## monoclinic HfTe2Cl2 (C2/m, No. 12)
rev-vdW-DF2 results
589 nm reflectivity: 23.71 %
index of refraction at 589 nm: 2.196
extinction coefficient at 589 nm: 1.140
index of refraction at 193 nm: 1.825
extinction coefficient at 193 nm: 1.498

## cubic AlY3N (Pm-3m, No. 221)
DFT-PBEsol results
589 nm reflectivity: 58.24 %
index of refraction at 589 nm: 3.538
extinction coefficient at 589 nm: 3.646
index of refraction at 193 nm: 1.265
extinction coefficient at 193 nm: 1.584

## LuCuO3 (R-3c)
BEEF-vdW results
589 nm reflectivity: 41.80 %
index of refraction at 589 nm: 1.872
extinction coefficient at 589 nm: 2.149
index of refraction at 193 nm: 2.457
extinction coefficient at 193 nm: 0.544

## C (Fd-3m), Ni substituting for C, 1 in 54
DFT-PBEsol results
remark: doubtful: the moment doesn't fit the electron count, so bands are partly filled on this k-mesh
589 nm reflectivity: 14.56 %
index of refraction at 589 nm: 2.234
extinction coefficient at 589 nm: 0.011
index of refraction at 193 nm: 2.903
extinction coefficient at 193 nm: 0.405

## Zr4Se3S (C2)
DFT-PBEsol results
589 nm reflectivity: 46.28 %
index of refraction at 589 nm: 3.269
extinction coefficient at 589 nm: 2.474
index of refraction at 193 nm: 2.325
extinction coefficient at 193 nm: 2.387

## orthorhombic Ga5AlHf2 (Cmmm, No. 65)
BEEF-vdW results
589 nm reflectivity: 61.53 %
index of refraction at 589 nm: 5.527
extinction coefficient at 589 nm: 3.856
index of refraction at 193 nm: 0.822
extinction coefficient at 193 nm: 2.754

## orthorhombic In4Rh6TiHf (Amm2, No. 38)
DFT (r2SCAN) results
589 nm reflectivity: 47.82 %
index of refraction at 589 nm: 3.737
extinction coefficient at 589 nm: 2.491
index of refraction at 193 nm: 1.763
extinction coefficient at 193 nm: 2.086

## monoclinic Na4Cd4P2BiSb (Pm, No. 6)
DFT (r2SCAN) results
589 nm reflectivity: 36.81 %
index of refraction at 589 nm: 3.536
extinction coefficient at 589 nm: 1.345
index of refraction at 193 nm: 0.857
extinction coefficient at 193 nm: 2.066